Relaxed structures from a DFT study of these cases:
- an O vacancy with added H near the interface of amorphous HfO2 on amorphous SiO2 (model 2)
- an O vacancy near the interface of amorphous HfO2 on amorphous SiO2 (model 2)

They can include metastable forms and reference structures, such as a clean host or a free molecule. Learned potentials proposed many of the starting structures, and made any amorphous part.

A periodic cell (HHf40O150Si35, net moment 1 μB), relaxed in r2SCAN:
226
Lattice="11 0 0 0 11 0 0 0 24.807" pbc="T T T"
O 3.119 1.602 0.032
Hf 7.755 1.748 0.345
O 2.384 9.827 0.44
O 7.24 8.025 0.484
O 4.914 9.389 0.56
O 0.757 7.469 0.682
Hf 1.429 0.684 0.804
O 8.797 3.297 1.012
Hf 6.674 4.5 1.05
O 5.357 6.132 1.105
O 4.567 3.81 1.299
Hf 10.609 4.126 1.432
Hf 8.61 9.216 1.356
Hf 3.373 5.468 1.524
Hf 4.567 1.869 1.601
O 8.294 0.222 1.789
O 0.252 2.118 1.838
O 3.352 7.559 1.795
O 6.55 2.38 1.94
Hf 5.402 7.96 1.886
O 1.612 4.447 2.085
Hf 1.582 8.563 2.066
O 0.705 10.539 2.34
O 9.89 8.331 2.477
O 2.781 1.233 2.613
O 7.388 5.328 2.62
O 6.86 9.22 2.836
O 5.229 0.433 2.964
O 10.404 5.333 3.01
Hf 7.151 0.285 3.448
O 3.329 5.51 3.623
Hf 0.602 1.23 3.686
O 1.205 7.303 3.739
O 2.803 9.28 3.731
O 5.333 7.244 3.929
Hf 1.378 5.056 4.026
Hf 10.09 7.138 4.053
Hf 3.64 0.065 4.174
Hf 7.214 5.395 4.526
O 1.198 2.967 4.627
O 8.21 7.199 4.719
O 7.224 1.783 4.817
O 9.983 1.024 4.889
O 1.649 0.028 4.995
O 8.59 4.143 4.976
O 5.521 4.304 4.972
O 7.867 10.101 4.996
Hf 6.453 8.535 5.14
O 10.682 8.823 5.188
O 3.861 1.795 5.275
Hf 4.238 5.992 5.405
Hf 1.731 8.893 5.405
O 4.904 10.064 5.351
O 10.977 5.827 5.506
O 2.438 4.891 5.848
Hf 5.681 2.497 5.976
Hf 8.896 2.507 6.003
O 6.215 6.509 6.121
O 3.065 7.507 6.081
Hf 9.482 10.24 6.217
H 1.439 0.731 6.285
Hf 2.498 2.943 6.376
O 5.848 0.848 7.121
O 1.414 1.327 7.098
O 6.04 8.818 7.19
O 2.665 9.67 7.247
O 8.76 0.789 7.306
O 7.298 3.028 7.316
O 4.296 3.305 7.284
O 9.883 3.732 7.31
Hf 0.204 5.314 7.38
O 8.799 8.825 7.528
O 0.141 9.866 7.51
Hf 4.689 10.233 7.601
Hf 7.371 7.308 7.687
O 4.197 5.913 7.8
O 1.601 3.869 8.013
O 9.418 6.36 8.029
O 0.996 7.151 7.99
Hf 3.042 7.431 8.283
Hf 7.208 1.234 8.691
O 6.963 5.367 8.718
Hf 10.39 8.277 8.67
Hf 1.469 10.879 8.722
Hf 5.098 4.363 8.862
O 3.322 0.668 8.961
Hf 8.727 4.301 8.962
O 4.211 8.788 9.147
O 5.767 10.872 9.321
O 5.806 2.523 9.523
O 6.988 8.028 9.528
O 0.444 1.495 9.631
O 10.779 4.631 9.569
O 8.722 2.409 9.674
Hf 1.448 3.253 9.911
O 10.353 9.996 10.032
O 3.476 3.617 10.053
O 1.748 9.345 10.105
O 2.921 6.792 10.325
O 8.007 10.99 10.254
O 10.593 7.414 10.49
Hf 4.401 1.334 10.572
O 5.188 5.442 10.579
Hf 9.763 0.876 10.721
O 8.622 5.413 10.776
Hf 6.416 9.589 10.767
Hf 6.857 6.503 11.01
Hf 3.485 8.643 11.139
O 4.407 10.403 11.341
O 1.465 4.6 11.404
Hf 10.572 5.495 11.448
O 2.53 1.791 11.55
O 5.329 7.994 11.556
Hf 3.46 5.147 11.658
Hf 0.207 8.997 11.692
O 7.942 8.133 11.781
O 5.959 1.33 11.916
O 9.991 3.451 11.919
O 0.338 0.429 12.123
O 8.617 1.366 12.587
O 2.041 9.027 12.735
Si 1.588 1.255 12.779
O 0.247 7.117 12.786
O 7.154 10.191 12.808
Si 7.054 0.839 12.924
O 4.731 4.111 12.857
O 6.648 5.951 12.902
Si 8.924 2.967 13.011
O 7.43 3.526 12.987
O 9.754 9.529 12.959
Si 8.271 8.958 13.105
O 2.718 6.199 13.235
Si 6.182 4.518 13.437
O 1.128 2.493 13.721
O 2.413 0.319 13.821
O 0.332 4.991 13.808
Si 1.251 6.37 13.855
Si 2.289 9.764 14.188
O 6.8 1.169 14.466
O 9.657 3.081 14.461
Si 0.223 3.535 14.538
O 7.958 8.235 14.495
O 3.659 9.138 14.731
O 6.204 4.451 15.055
O 1.087 9.512 15.257
O 1.279 6.961 15.365
O 8.396 5.877 15.689
O 5.944 9.965 15.687
Si 6.091 0.56 15.773
Si 8.492 7.507 15.838
O 4.6 1.166 15.976
O 0.717 3.811 16.04
Si 4.632 9.068 16.007
O 9.991 8.023 16.055
Si 0.579 8.223 16.131
Si 7.236 4.844 16.222
O 5.111 7.559 16.274
O 7.817 3.502 16.909
O 6.998 0.988 17.036
O 2.679 2.491 17.045
O 7.569 7.906 17.113
Si 4.133 1.904 17.35
O 3.862 9.591 17.323
Si 1.37 3.335 17.433
O 6.406 5.58 17.398
Si 6.156 7.157 17.454
Si 6.915 2.451 17.743
O 5.344 2.915 17.741
O 0.943 8.362 17.699
O 0.195 2.534 18.229
O 1.898 4.5 18.444
O 4.004 0.874 18.588
Si 3.668 10.314 18.757
O 5.548 7.531 18.868
Si 0.891 9.126 19.145
O 7.464 2.28 19.224
O 2.156 10.107 19.224
O 10.614 10.106 19.323
O 9.601 4.275 19.522
Si 10.607 2.991 19.677
O 4.632 9.723 19.899
Si 2.079 4.382 20.068
O 8.208 10.867 20.198
Si 5.251 8.284 20.251
Si 8.183 1.46 20.398
O 9.766 1.845 20.416
O 0.89 8.107 20.399
O 3.523 3.806 20.511
O 7.877 6.204 20.495
O 9.122 8.446 20.508
Si 9.537 9.992 20.528
O 0.898 3.381 20.582
O 1.899 5.815 20.739
Si 9.086 5.159 20.787
O 4.282 7.366 21.146
O 6.61 8.51 21.063
O 10.337 6.048 21.226
Si 7.954 7.651 21.246
Si 0.754 6.787 21.322
O 5.974 4.057 21.589
O 7.398 1.871 21.739
Si 4.394 3.907 21.875
O 8.579 4.185 21.977
O 10.117 10.351 21.992
Si 7.231 3.369 22.348
O 4.207 2.447 22.631
O 3.977 5.271 22.664
Si 4.346 6.872 22.694
O 8.278 7.53 22.831
O 0.956 7.042 22.893
O 3.908 10.691 23.233
O 5.837 6.96 23.274
O 3.521 8.03 23.515
Si 9.997 10.791 23.546
Si 4.236 1.219 23.676
O 8.798 0.843 23.785
O 6.932 3.217 23.931
O 0.369 0.518 24.005
Si 7.276 7.004 23.993
Si 3.7 9.436 24.316
Si 0.994 6.335 24.363
O 10.907 5.139 24.602
O 7.708 5.596 24.566
O 2.446 5.687 24.629
O 9.669 9.566 24.564
O 5.54 1.178 24.683

A periodic cell (HHf40O150Si35, charge +1), relaxed in r2SCAN:
226
Lattice="11 0 0 0 11 0 0 0 24.807" pbc="T T T"
O 3.138 1.631 0.038
Hf 7.76 1.767 0.317
O 2.403 9.855 0.444
O 7.243 8.082 0.47
O 4.931 9.432 0.524
O 0.776 7.499 0.695
Hf 1.436 0.712 0.806
O 8.788 3.33 1.023
Hf 6.729 4.531 1.065
O 5.398 6.156 1.118
Hf 8.646 9.249 1.317
O 4.635 3.828 1.356
Hf 10.624 4.141 1.437
Hf 3.414 5.489 1.524
Hf 4.582 1.876 1.596
O 8.308 0.227 1.76
O 0.27 2.151 1.825
O 3.382 7.594 1.786
Hf 5.408 8.008 1.835
O 6.594 2.295 1.992
O 1.643 4.481 2.093
Hf 1.612 8.593 2.068
O 0.707 10.556 2.328
O 9.856 8.324 2.478
O 2.798 1.254 2.612
O 7.417 5.327 2.674
O 5.203 0.415 2.938
O 6.829 9.255 2.859
O 10.412 5.34 3.028
Hf 7.134 0.377 3.39
O 3.366 5.582 3.62
Hf 0.595 1.262 3.707
O 1.209 7.299 3.716
O 2.822 9.28 3.782
O 5.355 7.295 3.918
Hf 1.413 5.091 4.018
Hf 10.134 7.159 4.041
Hf 3.615 0.1 4.169
O 1.189 3.02 4.624
Hf 7.249 5.423 4.573
O 7.197 1.827 4.824
O 8.24 7.264 4.788
O 1.643 0.106 4.929
O 9.964 1.067 4.909
O 7.934 10.15 4.932
Hf 6.502 8.594 4.988
O 8.615 4.195 5.078
O 5.54 4.38 5.061
O 3.864 1.841 5.249
O 10.723 8.876 5.151
O 5.011 10.054 5.256
Hf 4.252 6.053 5.4
O 0.011 5.832 5.524
Hf 1.744 9.02 5.464
O 2.538 4.88 5.814
Hf 5.653 2.519 6.001
Hf 8.849 2.492 6.013
O 6.273 6.587 6.135
O 3.096 7.596 6.202
Hf 9.515 10.248 6.188
Hf 2.478 2.95 6.35
O 6.287 8.849 7.045
O 2.75 10.082 7.029
O 5.829 0.843 7.101
O 1.184 1.535 7.18
O 8.765 0.764 7.324
O 4.262 3.224 7.338
O 7.263 3.017 7.37
O 9.904 3.624 7.366
Hf 0.12 5.311 7.397
O 8.862 8.74 7.45
H 0.391 1.97 7.529
O 0.202 9.834 7.501
Hf 4.798 10.14 7.477
O 4.289 5.8 7.76
Hf 7.408 7.236 7.752
O 1.623 3.99 8.023
O 0.975 7.113 8.01
O 9.368 6.302 8.053
Hf 3.025 7.159 8.329
Hf 1.606 10.909 8.617
Hf 7.193 1.164 8.697
Hf 10.419 8.312 8.702
O 6.971 5.346 8.759
Hf 5.127 4.262 8.886
O 4.067 8.705 8.943
O 3.348 0.771 9.017
Hf 8.725 4.237 9.028
O 5.846 10.669 9.193
O 6.992 7.987 9.511
O 0.437 1.455 9.641
O 5.807 2.44 9.579
O 10.748 4.582 9.602
O 8.706 2.352 9.694
Hf 1.444 3.235 9.899
O 1.686 9.384 10.038
O 3.484 3.564 10.079
O 10.231 9.909 10.092
O 7.967 10.993 10.306
O 2.9 6.742 10.359
O 10.617 7.362 10.5
O 5.164 5.395 10.574
Hf 9.763 0.833 10.745
Hf 4.346 1.393 10.67
O 8.604 5.385 10.822
Hf 6.427 9.584 10.787
Hf 6.823 6.464 11.033
Hf 3.439 8.664 11.032
O 4.409 10.39 11.235
O 1.465 4.561 11.4
O 5.273 7.98 11.449
Hf 10.569 5.458 11.486
O 2.487 1.803 11.606
Hf 3.454 5.098 11.701
Hf 0.179 8.958 11.718
O 7.886 8.109 11.792
O 9.985 3.399 11.925
O 5.92 1.274 11.979
O 0.32 0.376 12.14
O 8.6 1.334 12.604
O 2.07 8.995 12.674
Si 1.55 1.22 12.818
O 0.256 7.085 12.811
O 7.136 10.158 12.843
O 4.718 4.015 12.852
O 6.549 5.923 12.908
Si 7.046 0.805 12.967
Si 8.905 2.937 13.016
O 7.419 3.517 12.952
O 9.73 9.46 12.985
Si 8.238 8.913 13.132
O 2.705 6.112 13.281
Si 6.157 4.464 13.446
O 2.412 0.269 13.81
O 1.07 2.427 13.781
O 0.3 4.944 13.795
Si 1.238 6.312 13.888
Si 2.304 9.706 14.156
O 6.824 1.156 14.507
O 9.608 3.068 14.476
O 7.917 8.173 14.503
Si 0.177 3.503 14.569
O 3.675 9.093 14.702
O 6.198 4.391 15.057
O 1.087 9.433 15.198
O 1.261 6.891 15.398
O 8.382 5.832 15.691
O 5.933 9.957 15.691
Si 6.084 0.551 15.804
Si 8.479 7.46 15.847
O 4.595 1.173 15.969
O 9.977 7.988 16.028
Si 4.627 9.047 16
O 0.674 3.814 16.058
Si 0.566 8.182 16.124
Si 7.222 4.803 16.232
O 5.11 7.543 16.273
O 7.804 3.47 16.928
O 2.666 2.511 17.026
O 6.969 0.964 17.085
O 7.568 7.865 17.126
Si 4.114 1.91 17.341
O 3.833 9.582 17.296
Si 1.355 3.34 17.443
O 6.381 5.55 17.39
Si 6.145 7.128 17.457
O 0.917 8.365 17.687
Si 6.892 2.436 17.776
O 5.326 2.911 17.754
O 0.193 2.531 18.249
O 1.884 4.51 18.447
O 3.971 0.87 18.567
Si 3.651 10.307 18.733
O 5.537 7.506 18.869
Si 0.873 9.129 19.135
O 2.146 10.098 19.213
O 7.438 2.29 19.261
O 10.603 10.12 19.311
O 9.605 4.286 19.535
Si 10.606 2.999 19.695
O 4.632 9.723 19.863
Si 2.073 4.398 20.07
Si 5.246 8.288 20.236
O 8.201 10.885 20.23
Si 8.174 1.477 20.43
O 9.757 1.863 20.441
O 0.874 8.117 20.395
O 3.525 3.832 20.503
O 7.88 6.218 20.491
O 9.121 8.465 20.504
Si 9.537 10.009 20.525
O 0.9 3.393 20.595
O 1.895 5.83 20.743
Si 9.09 5.177 20.793
O 4.278 7.383 21.147
O 6.603 8.519 21.051
O 10.335 6.065 21.246
Si 7.952 7.668 21.233
Si 0.753 6.803 21.327
O 5.975 4.089 21.594
O 7.397 1.896 21.777
Si 4.392 3.938 21.867
O 8.578 4.215 21.993
O 10.14 10.365 21.984
Si 7.227 3.405 22.356
O 4.208 2.481 22.628
O 3.971 5.294 22.665
Si 4.345 6.893 22.69
O 8.274 7.558 22.822
O 0.968 7.061 22.9
O 3.906 10.729 23.219
O 5.834 6.967 23.29
O 3.525 8.059 23.51
Si 10.037 10.806 23.532
Si 4.242 1.254 23.666
O 8.829 0.847 23.797
O 6.937 3.269 23.949
O 0.401 0.543 23.993
Si 7.28 7.04 23.988
Si 3.702 9.472 24.293
Si 1.014 6.364 24.372
O 10.936 5.162 24.619
O 2.472 5.723 24.646
O 7.74 5.655 24.605
O 9.726 9.571 24.55
O 5.558 1.215 24.667

A periodic cell (HHf40O150Si35, charge +1), relaxed in r2SCAN:
226
Lattice="11 0 0 0 11 0 0 0 24.807" pbc="T T T"
O 3.082 1.613 0.035
Hf 7.692 1.751 0.419
O 2.378 9.837 0.384
O 7.241 8.068 0.463
O 4.918 9.393 0.493
Hf 1.381 0.691 0.731
O 0.735 7.473 0.676
O 8.766 3.31 1.074
Hf 6.655 4.52 1.059
O 5.361 6.165 1.116
O 4.534 3.864 1.228
Hf 10.587 4.13 1.421
Hf 8.609 9.25 1.353
Hf 3.358 5.496 1.483
Hf 4.488 1.923 1.612
O 3.345 7.58 1.74
O 8.141 0.198 1.839
O 0.256 2.144 1.761
Hf 5.381 7.998 1.828
O 6.468 2.474 1.96
Hf 1.597 8.608 1.99
O 1.628 4.457 2.093
O 0.681 10.55 2.267
O 9.901 8.351 2.475
O 2.725 1.261 2.71
O 7.353 5.329 2.679
O 5.144 0.433 2.828
O 6.897 9.101 2.843
O 10.44 5.348 3.021
Hf 6.995 0.21 3.559
Hf 0.673 1.269 3.626
O 3.384 5.535 3.613
O 2.896 9.308 3.637
O 1.281 7.339 3.724
Hf 1.44 5.031 4.027
Hf 10.193 7.161 4.004
O 5.293 7.313 3.963
Hf 3.701 0.04 4.269
Hf 7.343 5.321 4.573
O 1.216 2.995 4.652
O 8.312 7.167 4.747
O 1.548 0.017 4.897
O 7.234 1.75 4.867
Hf 6.632 8.476 4.938
O 8.139 10.006 4.9
O 5.531 10.232 4.889
O 10.055 1.056 4.957
O 8.708 4.064 4.989
O 5.595 4.35 5.081
O 3.909 1.877 5.217
O 10.774 8.795 5.2
Hf 1.84 8.894 5.297
Hf 4.299 6.008 5.379
O 0.059 5.811 5.508
O 2.578 4.847 5.825
Hf 8.915 2.424 6.033
Hf 5.688 2.498 6.008
O 6.384 6.543 6.131
Hf 9.643 10.25 6.134
O 3.072 7.506 6.213
H 1.428 0.678 6.307
O 3.31 10.112 6.267
Hf 2.516 2.909 6.374
O 6.296 8.835 6.983
O 5.868 0.813 7.123
O 1.405 1.274 7.119
O 8.796 0.71 7.343
O 7.28 3.003 7.395
O 4.29 3.179 7.364
O 9.864 3.661 7.377
Hf 0.148 5.254 7.365
O 8.947 8.767 7.471
O 0.497 9.723 7.48
Hf 4.867 10.114 7.496
O 4.362 5.774 7.749
Hf 7.471 7.252 7.757
O 1.609 3.889 8.005
O 9.416 6.321 8.04
O 1.025 6.991 8.074
Hf 3.064 7.102 8.314
Hf 7.225 1.155 8.702
Hf 10.514 8.262 8.652
O 7.014 5.37 8.773
Hf 5.174 4.241 8.887
O 3.972 8.756 8.867
Hf 1.326 10.982 8.866
Hf 8.746 4.246 9.032
O 3.2 0.618 9.062
O 5.772 10.764 9.303
O 6.971 8.022 9.489
O 5.81 2.414 9.572
O 10.772 4.612 9.609
O 0.365 1.584 9.681
O 8.678 2.363 9.729
Hf 1.468 3.278 9.917
O 10.423 10.084 9.945
O 3.502 3.58 10.059
O 1.704 9.316 10.125
O 2.961 6.716 10.349
O 8.009 10.944 10.301
O 10.557 7.444 10.502
Hf 4.361 1.297 10.59
O 5.211 5.358 10.585
Hf 9.72 0.885 10.794
O 8.63 5.411 10.829
Hf 6.415 9.591 10.833
Hf 6.841 6.474 11.011
Hf 3.426 8.631 11.066
O 4.4 10.343 11.307
O 1.482 4.596 11.414
O 5.283 7.957 11.415
Hf 10.576 5.485 11.486
O 2.518 1.802 11.577
Hf 3.491 5.089 11.703
Hf 0.216 9.002 11.701
O 7.874 8.139 11.784
O 5.921 1.258 11.948
O 9.977 3.422 11.936
O 0.352 0.405 12.129
O 8.585 1.36 12.633
O 2.077 9.006 12.712
Si 1.584 1.25 12.806
O 0.276 7.126 12.784
O 4.732 4.053 12.898
O 6.578 5.953 12.897
O 9.715 9.545 12.895
O 7.126 10.177 12.864
Si 7.022 0.827 12.978
Si 8.908 2.967 13.044
O 7.422 3.54 12.992
Si 8.251 8.945 13.114
O 2.729 6.159 13.25
Si 6.172 4.511 13.47
O 1.103 2.477 13.747
O 2.431 0.301 13.812
O 0.316 4.99 13.783
Si 1.265 6.359 13.865
Si 2.318 9.743 14.179
O 6.781 1.189 14.508
O 9.644 3.094 14.486
O 7.979 8.194 14.486
Si 0.212 3.543 14.555
O 3.682 9.124 14.732
O 6.208 4.465 15.08
O 1.095 9.486 15.218
O 1.294 6.943 15.373
O 8.412 5.857 15.701
O 5.946 9.972 15.704
Si 6.073 0.568 15.817
Si 8.513 7.485 15.845
O 4.578 1.166 15.991
O 0.72 3.855 16.038
O 10.009 8.01 16.029
Si 4.639 9.067 16.027
Si 0.594 8.215 16.129
Si 7.244 4.842 16.253
O 5.129 7.561 16.284
O 7.805 3.49 16.929
O 2.654 2.503 17.043
O 6.969 0.993 17.083
O 7.594 7.908 17.108
O 3.855 9.595 17.33
Si 4.107 1.917 17.36
Si 1.357 3.363 17.441
O 6.425 5.592 17.423
Si 6.178 7.169 17.465
O 5.315 2.935 17.74
O 0.94 8.382 17.692
Si 6.882 2.464 17.776
O 0.169 2.568 18.217
O 1.893 4.522 18.451
O 3.984 0.886 18.595
Si 3.653 10.324 18.766
O 5.584 7.578 18.869
Si 0.872 9.143 19.145
O 2.138 10.122 19.223
O 7.407 2.319 19.266
O 10.594 10.121 19.319
O 9.569 4.286 19.525
Si 10.582 3.009 19.672
O 4.612 9.736 19.911
Si 2.066 4.396 20.078
O 8.17 10.889 20.155
Si 5.257 8.307 20.256
Si 8.158 1.476 20.407
O 9.744 1.853 20.399
O 0.871 8.117 20.39
O 3.511 3.819 20.515
O 7.848 6.214 20.504
O 9.094 8.458 20.481
Si 9.491 10.009 20.502
O 0.878 3.395 20.576
Si 9.059 5.169 20.794
O 1.883 5.824 20.757
O 4.3 7.35 21.122
O 6.601 8.538 21.091
O 10.314 6.061 21.213
Si 7.942 7.665 21.246
Si 0.729 6.8 21.316
O 5.972 4.046 21.604
O 7.412 1.869 21.775
Si 4.389 3.916 21.877
O 8.568 4.2 21.994
O 10.021 10.38 21.983
Si 7.229 3.371 22.377
O 4.185 2.467 22.642
O 3.977 5.28 22.666
Si 4.357 6.875 22.672
O 8.286 7.538 22.826
O 0.913 7.069 22.888
O 3.901 10.725 23.206
O 5.839 6.96 23.281
O 3.516 8.043 23.467
Si 9.944 10.818 23.536
Si 4.221 1.244 23.684
O 0.341 0.541 23.935
O 8.758 0.861 23.86
O 6.928 3.237 23.963
Si 7.285 7.021 23.992
Si 0.962 6.345 24.344
Si 3.697 9.452 24.257
O 10.883 5.145 24.599
O 7.722 5.629 24.605
O 2.415 5.698 24.601
O 9.676 9.59 24.569
O 5.502 1.209 24.714

A periodic cell (HHf40O150Si35, charge -1), relaxed in r2SCAN:
226
Lattice="11 0 0 0 11 0 0 0 24.807" pbc="T T T"
O 4.987 9.294 0.311
Hf 7.733 1.762 0.359
O 2.447 9.891 0.412
O 7.274 8.045 0.52
Hf 1.425 0.732 0.641
O 0.75 7.676 0.75
O 8.735 3.34 1.048
Hf 6.636 4.519 1.09
O 5.346 6.197 1.184
O 4.546 3.85 1.388
Hf 8.583 9.316 1.395
Hf 10.548 4.201 1.506
Hf 4.525 1.833 1.614
O 0.305 2.217 1.613
Hf 3.396 5.549 1.624
O 8.153 0.262 1.79
Hf 5.403 8.092 1.837
O 6.51 2.284 1.999
O 3.381 7.788 1.974
O 1.575 4.517 2.156
Hf 1.58 8.731 2.178
O 0.673 10.674 2.2
O 2.738 1.294 2.526
O 5.005 0.054 2.619
O 9.913 8.552 2.551
O 7.444 5.262 2.656
O 6.854 9.214 2.861
O 10.292 5.517 3.008
Hf 6.901 0.469 3.441
Hf 0.76 1.405 3.499
O 3.279 5.679 3.653
O 1.2 7.328 3.688
O 5.458 7.177 3.91
Hf 1.308 5.157 4.045
Hf 10.134 7.308 4.051
O 2.302 9.754 4.139
Hf 3.737 0.265 4.273
O 0.059 3.214 4.307
O 5.269 1.72 4.385
Hf 7.222 5.546 4.54
O 7.884 1.81 4.63
O 8.268 7.314 4.836
O 10.439 0.745 4.893
O 2.2 1.546 4.906
O 5.563 4.418 4.931
O 7.856 10.199 4.93
Hf 6.482 8.604 5.003
O 4.961 9.946 5.176
O 10.685 8.862 5.32
O 8.141 4.083 5.429
Hf 4.282 5.947 5.405
O 0.018 5.953 5.511
Hf 9.553 2.589 5.64
O 2.508 4.463 5.611
Hf 6.367 2.691 5.814
Hf 1.667 8.863 5.842
O 6.273 6.64 6.143
Hf 9.47 10.393 6.137
H 3.951 0.901 6.213
O 3.037 7.4 6.165
Hf 2.906 2.676 6.374
O 6.202 0.918 6.944
O 6.259 8.934 7.023
O 2.674 10.133 6.999
O 8.974 1.123 7.111
O 4.681 3.105 7.083
O 10.009 3.831 7.235
Hf 0.071 5.576 7.424
Hf 4.825 10.398 7.409
O 8.835 8.971 7.531
O 0.192 10.125 7.548
O 4.375 5.646 7.617
Hf 7.432 7.386 7.731
O 1.702 2.142 7.774
O 7.204 3.276 7.768
O 0.99 7.526 7.768
O 9.394 6.536 8.061
O 1.836 4.972 8.213
Hf 2.981 6.855 8.309
Hf 1.661 0.09 8.666
Hf 7.324 1.249 8.669
Hf 5.371 4.147 8.738
Hf 10.419 8.539 8.714
O 7.019 5.549 8.787
O 3.949 8.573 8.808
Hf 8.72 4.269 8.932
O 3.601 0.573 8.952
O 6.028 10.643 9.068
Hf 1.468 3.379 9.509
O 10.716 4.61 9.501
O 7.08 8.076 9.501
O 5.866 2.353 9.658
O 8.836 2.416 9.684
O 0.518 1.513 9.792
O 3.499 3.449 9.9
O 1.712 9.585 10.082
O 10.232 9.976 10.191
O 8.034 0.107 10.336
O 2.905 6.702 10.376
O 10.747 7.405 10.417
O 5.186 5.299 10.452
Hf 4.407 1.351 10.703
Hf 6.526 9.629 10.74
Hf 9.842 0.94 10.831
O 8.645 5.384 10.781
Hf 3.508 8.656 10.819
Hf 6.816 6.465 10.918
O 4.559 10.345 11.164
O 1.477 4.463 11.261
O 5.33 7.966 11.316
Hf 10.614 5.428 11.399
Hf 3.467 4.981 11.568
O 2.692 1.664 11.743
Hf 0.256 8.961 11.714
O 7.937 8.075 11.772
O 9.987 3.403 11.962
O 5.946 1.256 12.065
O 0.376 0.387 12.235
O 2.147 8.96 12.64
O 8.634 1.344 12.682
O 4.747 3.928 12.75
O 6.522 5.891 12.801
O 0.334 7.026 12.752
O 7.221 10.137 12.849
Si 1.655 1.177 12.883
Si 7.092 0.773 13.013
O 9.806 9.376 13.027
Si 8.94 2.947 13.08
O 7.456 3.519 13.078
Si 8.299 8.866 13.107
O 2.766 5.969 13.214
Si 6.134 4.457 13.387
O 1.192 2.41 13.837
O 0.356 4.897 13.78
Si 1.317 6.242 13.818
O 2.441 0.199 13.924
Si 2.341 9.619 14.136
O 9.693 3.03 14.52
O 7.931 8.135 14.485
O 6.855 1.081 14.568
Si 0.258 3.479 14.573
O 3.696 8.984 14.713
O 6.073 4.463 15.016
O 1.115 9.337 15.184
O 1.348 6.817 15.347
O 8.344 5.757 15.627
O 5.923 9.897 15.742
Si 6.076 0.489 15.837
Si 8.5 7.379 15.792
O 4.589 1.128 15.998
O 10.021 7.83 15.97
Si 4.626 8.965 16.013
O 0.725 3.821 16.078
Si 0.603 8.072 16.079
Si 7.157 4.763 16.165
O 5.141 7.474 16.298
O 7.722 3.391 16.803
O 6.932 0.899 17.145
O 2.659 2.477 17.11
O 7.625 7.792 17.101
O 3.81 9.485 17.305
Si 4.102 1.848 17.375
O 6.413 5.493 17.404
Si 1.358 3.347 17.474
Si 6.202 7.077 17.459
O 0.885 8.273 17.671
Si 6.87 2.403 17.758
O 5.3 2.859 17.799
O 0.176 2.551 18.271
O 1.87 4.523 18.488
O 3.965 0.779 18.58
Si 3.603 10.223 18.729
O 5.622 7.49 18.872
Si 0.816 9.064 19.105
O 7.487 2.345 19.222
O 2.078 10.053 19.168
O 10.543 10.057 19.276
O 9.605 4.299 19.573
Si 10.595 3.003 19.721
O 4.531 9.614 19.889
Si 2.053 4.411 20.112
O 8.158 10.902 20.147
Si 5.229 8.216 20.243
Si 8.157 1.49 20.404
O 0.82 8.088 20.398
O 9.745 1.858 20.455
O 3.517 3.87 20.525
O 7.835 6.191 20.536
O 9.032 8.441 20.47
Si 9.459 9.983 20.48
O 0.894 3.381 20.624
Si 9.06 5.166 20.837
O 1.843 5.821 20.824
O 4.306 7.228 21.11
O 6.552 8.511 21.094
O 10.285 6.072 21.306
Si 7.9 7.65 21.265
Si 0.703 6.812 21.391
O 5.968 4.123 21.611
O 7.345 1.895 21.733
Si 4.388 3.944 21.891
O 8.566 4.177 22.017
O 10 10.335 21.955
Si 7.198 3.388 22.375
O 4.236 2.461 22.583
O 3.938 5.262 22.742
Si 4.311 6.867 22.698
O 8.231 7.546 22.846
O 0.896 7.11 22.956
O 3.887 10.745 23.16
O 5.779 7 23.331
O 3.439 8.079 23.376
Si 9.951 10.818 23.502
Si 4.259 1.25 23.646
O 0.385 0.477 23.845
O 8.823 0.941 23.774
O 6.886 3.241 23.953
Si 7.236 7.038 24.025
Si 3.686 9.463 24.212
Si 0.97 6.497 24.476
O 7.637 5.615 24.585
O 9.591 9.638 24.556
O 5.545 1.187 24.661
O 10.892 5.294 24.736
O 3.137 1.677 24.781
O 2.44 5.885 24.759
